Simulation summary

Task: estimate the r2SCAN result for B2C2Y (P4/mbm).
Answer: resistivity at 300 K (a) 17 μΩ cm and resistivity at 300 K (c) 17 μΩ cm

Task: estimate the r2SCAN result for TbRu2Si2 (I4/mmm).
Answer: resistivity at 300 K (a) 19 μΩ cm and resistivity at 300 K (c) 11 μΩ cm

Task: estimate the r2SCAN result for WPt2 (Immm).
Answer: resistivity at 300 K (a) 9.3 μΩ cm, resistivity at 300 K (b) 20 μΩ cm and resistivity at 300 K (c) 37 μΩ cm

Q: What does r2SCAN give for LuAgSn (P-62m)?
A: The resistivity at 300 K (a) is 68 μΩ cm and the resistivity at 300 K (c) is 27 μΩ cm.

Task: estimate the PBEsol result for TlEuS2 (R-3m).
Answer: resistivity at 300 K (a) 61 μΩ cm and resistivity at 300 K (c) 2700 μΩ cm

Q: What does r2SCAN give for SrNi2P2 (I4/mmm)?
A: The resistivity at 300 K (a) is 24 μΩ cm and the resistivity at 300 K (c) is 64 μΩ cm.

Task: estimate the PBEsol result for FeNi3 (C2/m).
Answer: resistivity at 300 K (a) 2.4 μΩ cm, resistivity at 300 K (b) 2.2 μΩ cm and resistivity at 300 K (c) 2.3 μΩ cm

Task: estimate the r2SCAN result for Ca2VIr3 (P63/mmc).
Answer: resistivity at 300 K (a) 41 μΩ cm and resistivity at 300 K (c) 28 μΩ cm

Task: estimate the PBEsol with spin–orbit coupling result for NiSn3Sr (I4mm).
Answer: resistivity at 300 K (a) 19 μΩ cm and resistivity at 300 K (c) 26 μΩ cm

Q: What does r2SCAN give for CaCu5-type Cu5Sr (P6/mmm)?
A: The resistivity at 300 K (a) is 14 μΩ cm and the resistivity at 300 K (c) is 6.8 μΩ cm.

Task: estimate the r2SCAN result for ScZnGe (P63/mmc).
Answer: resistivity at 300 K (a) 26 μΩ cm and resistivity at 300 K (c) 59 μΩ cm

Q: What does r2SCAN give for BaPdIn6 (P4/mmm)?
A: The resistivity at 300 K (a) is 13 μΩ cm and the resistivity at 300 K (c) is 38 μΩ cm.